- 3R-MoS2 in R3m, Ru on Mo's site: HSE06 hybrid DFT (remark: less sure for a partly filled d or f shell; a lower state may be missing) transition level above valence band (0/-1) 1.08 eV, transition level below conduction band (0/-1) 0.26 eV
- zinc blende GeSi in #216, substitutional S impurity at the Ge site: HSE06 hybrid DFT transition level above valence band (+2/+1) 0.39 eV, transition level below conduction band (+2/+1) 0.71 eV, transition level above valence band (+1/0) 0.75 eV, transition level below conduction band (+1/0) 0.34 eV
- adatom of Au on free-standing monolayer WS2 (2H) under 2% biaxial compression: HSE06 hybrid DFT (remark: such values missed their lab check) transition level above valence band (+1/0) 0.40 eV, transition level below conduction band (+1/0) 2.16 eV, transition level relative to the vacuum level (+1/0) -5.64 eV, transition level above valence band (0/-1) 2.23 eV, transition level below conduction band (0/-1) 0.33 eV, transition level relative to the vacuum level (0/-1) -3.81 eV
- hydrogen adatom on a free-standing trigonal-prismatic (2H) WTe2 monolayer: r2SCAN+rVV10 (remark: the same atoms are lower as another defect; such values missed their lab check) transition level above valence band (+1/0) 0.71 eV, transition level below conduction band (+1/0) 0.47 eV, transition level relative to the vacuum level (+1/0) -4.17 eV, transition level above valence band (0/-1) 1.15 eV, transition level below conduction band (0/-1) 0.02 eV, transition level relative to the vacuum level (0/-1) -3.72 eV
- 4H-SiC, substitutional B impurity at the C site paired with a substitutional F impurity at the C site, lowest-energy structure taken separately for each charge: DD-r2SCAN (remark: its two charges lie on unlike sites or axes; not checked against measurements) transition level above valence band (+2/0) 1.58 eV, pressure coefficient of the transition level's height above the valence band (+2/0) -1 meV/GPa, pressure coefficient of the transition level's depth below the conduction band (+2/0) 4 meV/GPa
- 2H-MoSe2 in #194, interstitial Mg: HSE06 hybrid DFT (remark: a charge may not be stable; a lower state may be missing; a less sure level; may be too deep; this method missed its lab check) transition level above valence band (+2/+1) 0.99 eV, transition level below conduction band (+2/+1) 0.42 eV, transition level above valence band (+1/0) 1.20 eV, transition level below conduction band (+1/0) 0.21 eV
- monoclinic HfO2 in P21/c, Fe on Hf's site, in its lowest form at each charge: HSE06 hybrid DFT (remark: the spin is unsure; not checked against measurements) transition level above valence band (0/-1) 0.71 eV, pressure coefficient of the transition level's height above the valence band (0/-1) 7 meV/GPa, pressure coefficient of the transition level's depth below the conduction band (0/-1) -7 meV/GPa
- diamond cubic Si in Fd-3m, Sc on Si's site, net spin 0 μB at charge +1 and 1 μB at charge 0, in a metastable form at charge 0: HISS (remark: it has rearranged away from the named sites; this method missed its lab check) transition level above valence band (+1/0) 0.49 eV, transition level below conduction band (+1/0) 0.93 eV
- wurtzite BeO in P63mc, Hf on Be's site: r2SCAN with HSE06 band edges (remark: spin-orbit coupling matters here, and is left out; less sure for a partly filled d or f shell; an unsure finite-size correction; the host's gap may be too narrow) transition level above valence band (+2/+1) 5.84 eV, transition level below conduction band (+2/+1) 3.72 eV, transition level above valence band (-1/-3) 8.46 eV, transition level below conduction band (-1/-3) 1.11 eV, transition level above valence band (-3/-4) 8.73 eV, transition level below conduction band (-3/-4) 0.83 eV
- zinc blende CdS in #216, substitutional B impurity at the S site: r2SCAN with HSE06 band edges transition level above valence band (+3/+1) 1.33 eV, transition level below conduction band (+3/+1) 0.78 eV, transition level above valence band (+1/-1) 1.75 eV, transition level below conduction band (+1/-1) 0.36 eV
- Ge, interstitial B: r2SCAN with HSE06 band edges (remark: an unsure finite-size correction; a lower state may be missing; the guest may have taken a host atom's site; spin-orbit coupling matters here, and is left out; a charge may not be stable; this method missed its lab check) transition level above valence band (+1/0) 0.45 eV, transition level below conduction band (+1/0) 0.31 eV
- alpha-Si3N4, substitutional Pd impurity at the Si site, 6c Wyckoff site, 4 N neighbors, mean distance 1.74 Å: G0W0 from r2SCAN + r2SCAN relaxation energies (remark: less sure for a partly filled d or f shell; a charge may not be stable; the carriers may be the host's own; the host's gap may be too narrow; not converged with the cell's size; not checked against measurements) transition level above valence band (+2/+1) 0.21 eV
- Co-for-Pt substitution in a freestanding 1T-phase PtSe2 monolayer: r2SCAN+rVV10 + spin-orbit coupling (remark: such values missed their lab check) transition level above valence band (0/-1) 0.47 eV, transition level below conduction band (0/-1) 0.93 eV, transition level relative to the vacuum level (0/-1) -5.28 eV
- N_Zr in free-standing monolayer β-ZrNCl: HSE06 hybrid DFT (remark: such values missed their lab check) transition level above valence band (-1/-2) 3.03 eV, transition level below conduction band (-1/-2) -0.14 eV, transition level relative to the vacuum level (-1/-2) -4.40 eV, transition level above valence band (+1/-1) 1.62 eV, transition level below conduction band (+1/-1) 1.27 eV, transition level relative to the vacuum level (+1/-1) -5.81 eV
- one extra Zn atom in amorphous SiC:H containing 42% H, mean of per-cell minimum-energy sites: r2SCAN meta-GGA (remark: not checked against measurements; the glass is a bond-switching model; charge or spin leaves the guest in some cells; a charge between them is left out, as it didn't stay on the guest) transition level above valence band (+2/0) 0.09 eV
- monoclinic Ga2O3, substitutional Zr impurity at the Ga site, 4i site, CN = 6 (O), mean d = 2.00 Å: r2SCAN with HSE06 band edges + a hydrogenic model with r2SCAN's band mass (remark: less sure for a partly filled d or f shell; the host's gap may be too narrow; this method missed its lab check) transition level above valence band (+1/0) 4.17 eV, transition level below conduction band (+1/0) 0.03 eV
- Cu-for-Hf substitution in a freestanding 1T-phase HfS2 monolayer: dielectric-dependent range-separated hybrid r2SCAN (remark: such values missed their lab check) transition level above valence band (-1/-2) 1.86 eV, transition level below conduction band (-1/-2) 1.19 eV, transition level relative to the vacuum level (-1/-2) -5.63 eV
- monoclinic ZrO2 in #14, substitutional Co impurity at the Zr site, spin magnetic moments of 5 and 4 μB in charge states +2 and +1, respectively: DD-r2SCAN (remark: the same atoms are lower as another defect; the spin is unsure; the host itself traps this carrier about as well) transition level above valence band (+2/+1) 0.83 eV, transition level below conduction band (+2/+1) 5.18 eV
- InGaZnO4 (indium gallium zinc oxide) in #10, substitutional Sn impurity at the In site paired with an O monovacancy, ordered cation sublattice, sites In(6 O, d̄ = 2.19 Å) and O(3 In + 1 Zn, d̄ = 2.12 Å), M = 1 μB at q = +2 and 0 μB at q = +1: HISS (remark: one charge is never the lowest (negative U); the pair isn't bound at some charges; this method missed its lab check) transition level above valence band (+2/+1) 2.60 eV, transition level below conduction band (+2/+1) 1.45 eV
- HfZrO4 (hafnium zirconium oxide) in #7, substitutional F impurity at the O site paired with a substitutional N impurity at the O site, ordered alloy, ground-state structure in each charge state: r2SCAN meta-GGA (remark: its two charges lie on unlike sites or axes; not checked against measurements) transition level above valence band (+2/0) 0.91 eV, pressure coefficient of the transition level's height above the valence band (+2/0) -11 meV/GPa, pressure coefficient of the transition level's depth below the conduction band (+2/0) 24 meV/GPa
- phosphorus adatom on a free-standing trigonal-prismatic (2H) MoTe2 monolayer: r2SCAN+rVV10 (remark: such values missed their lab check) transition level above valence band (0/-1) 1.07 eV, transition level below conduction band (0/-1) 0.10 eV, transition level relative to the vacuum level (0/-1) -4.00 eV
- alpha-GeSe in Pnma, Sb on Ge's site: DD-RSH-CAM (remark: this method missed its lab check) transition level above valence band (+1/-1) 1.07 eV, transition level below conduction band (+1/-1) 0.23 eV
- cubic BAs in F-43m, vacancy of B, net spin 1 μB at charge -2 and 0 μB at charge -3: r2SCAN meta-GGA (remark: this method missed its lab check) transition level above valence band (-2/-3) 1.31 eV, transition level below conduction band (-2/-3) 0.07 eV
- alpha-quartz SiO2, interstitial H paired with interstitial H, spin magnetic moments of 1 and 0 μB in charge states -1 and -2, respectively: HSE06 hybrid DFT (remark: one charge is never the lowest (negative U); the pair isn't bound at some charges) transition level above valence band (-1/-2) 5.75 eV, transition level below conduction band (-1/-2) 2.07 eV